First-principles data

When C10H6BrN3S [P-1] is calculated with r2SCAN+rVV10, the average partial charge on carbon by Bader partitioning is 0.08 e, the average partial charge on hydrogen by Bader partitioning is 0.09 e, the average partial charge on nitrogen by Bader partitioning is -0.55 e, the average partial charge on sulfur by Bader partitioning is 0.35 e and the average partial charge on bromine by Bader partitioning is -0.02 e.

We ran r²SCAN on CdLiSbF6 [P312] and found that its average partial charge on lithium by Bader partitioning is 0.92 e, its average partial charge on cadmium by Bader partitioning is 1.50 e, its average partial charge on antimony by Bader partitioning is 2.30 e and its average partial charge on fluorine by Bader partitioning is -0.79 e.